| Compound | Symmetry | System | Theory | Remark | Calculated energy band gap [eV] | lab value |
|---|---|---|---|---|---|---|
| GaCaPO | P3m1 | - | PBEsol+D3(BJ) | - | 1.78 | - |
| AgTbTe₂ | P4̄2₁m | - | HSE | - | 1.65 | - |
| AlB2As3 | I-4m2 | - | SCAN0 | - | 2.15 | - |
| AlCoRuTa | P4mm | - | HSE | - | 0.00 | - |
| In2PAs | P3m1 | +2.4% biaxial strain in the (0001) plane, other dimensions held | HSE | - | 0.38 | - |
| ZrS₂ | R3̄m | +1% biaxial strain parallel to (0001) | HSE06+D3(BJ) | - | 1.65 | unstrained ZrS2 (phase not stated): band gap = 1.68 eV (indirect) |
| SnAgLi₂ | F4̄3m | - | HISS | - | 0.00 | - |
| Cu₄IrHf | F4̄3m | - | SCAN | - | 0.00 | - |
| InRaO₆I | P312 | - | WC | - | 2.24 | - |
| Mg5CdZn4Sn2 | I4/mmm | - | HSE | - | 0.00 | - |
| GaIn₂N₃ | P3̄m1 | - | PBEsol0 | - | 2.11 | - |
| PtTa₅ | C2/m | - | r2SCAN+SOC | - | 0.00 | - |
| PbMg4SeTe4 | I4/mmm | at 6 GPa | HSE | - | 0.82 | - |
| InHg₂AgSeS₃ | Cm | - | r²SCAN | - | 0.00 | - |
| WLuO₄ | P2/c | at a pressure of 5 GPa | HSE | doubtful: the run may have ended in a false, metastable or unconverged electronic or spin state | 0.00 | - |
| Rb₃I₂ClF₆ | C2/m | - | PBEsol+D3(BJ) | - | 2.36 | - |
| Cd₇S₂Se₂Te₃ | R3m | at the lattice parameters of Hg₇S₂Se₂Te₃ | HISS+SOC | - | 0.81 | - |
| VLa₂CaO₆ | R3̄ | - | HSE | - | 2.85 | - |
| TiTa₂C₃ | I4/mmm | - | r²SCAN | - | 0.00 | - |
| VMg₃O₄ | P2/c | -2.4% biaxial strain parallel to (100) | HSE | - | 3.60 | - |
| MgY2Ag | P4/mmm | - | r²SCAN | - | 0.00 | - |
| LuBa₂PO₆ | Fm3̄m | - | LDA | - | 4.66 | - |
| AlIn₃P₃As | Pmm2 | - | HSE | - | 1.57 | - |
| Ga₃Ni₂CoZr₃ | P6̄2m | at the lattice parameters of Zr₃CoNi₂Al₃ | HSE | - | 0.00 | - |